Rh2Sc3 (0001) in #164, 5.5 Å film by OFR2 => E_vac − EF 2.77 eV
AgCuGe2La (1 0 0) in #119, 6.4 Å film by vdW-DF3-opt2 => E_vac − EF 4.15 eV
AgHf6Sb2, (10-10) thin film, about 13 Å thick (on the ordered crystal's own axes) by HSEsol => E_vac − EF 4.09 eV
CuHfP2 in P4/nmm, (101) surface, 9.9 Å film by DFT-r2SCAN => E_vac − EF 5.04 eV